Q: What does MACE-MPA-0 (machine-learned potential) give for Ta₂CO (space group #156)?
A: The volume is 13.4 Å³/atom.

Q: What does DFT (PBEsol) give for monoclinic RbCN?
A: The bulk modulus is 10 GPa.

Task: estimate the SCAN result for TiVIr₂O₈ (space group #71) (remark: doubtful: it includes the strain energy of another functional's geometry).
Answer: formation energy -1.95 eV/atom

Task: estimate the hybrid DFT (HSE06) result for NbSbP₂O₁₀ (space group #99) (+0.8% (001) biaxial strain).
Answer: calculated band gap 3.13 eV

Task: estimate the DFT (r2SCAN) result for ordered Cd₀.₈Mg₀.₂Te (space group #166).
Answer: density of states within about 0.2 eV of the Fermi level 0.334 states/eV per atom

Q: What does r²SCAN+rVV10 give for Pb₃CdSSe₃ (space group #44) (-1% (001) biaxial strain) (remark: without LO-TO splitting)?
A: The highest zone-center phonon is 216 cm-1.

Q: What does hybrid DFT (HSE06) give for ZnSnAsSb (space group Cc)?
A: The volume is 28.5 Å³/atom.

Task: estimate the DFT (r2SCAN) result for K₂BaMo₂O₈ (space group #166) (uniaxial strain ε = +1% along [11̄00]) (remark: without LO-TO splitting).
Answer: highest zone-center phonon 919 cm-1

Task: estimate the MACE-MPA-0 (machine-learned potential) result for CsKAgSb (space group #11) (-3.6% (001) biaxial strain).
Answer: volume 39.1 Å³/atom

Q: What does MS2 give for TiPtZn (space group #164) (remark: doubtful: it includes the strain energy of another functional's geometry)?
A: The formation energy is -0.71 eV/atom.

Q: What does DFT-LDA give for Zn₂LaCu (space group #216)?
A: The formation energy is -0.15 eV/atom.

Q: What does hybrid DFT (HSE06) give for VNi (space group #221)?
A: The density of states within about 0.2 eV of the Fermi level is 0.395 states/eV per atom, the spin polarisation near the Fermi level is 95.88 % and the largest spin moment on one atom is 1.808 μB.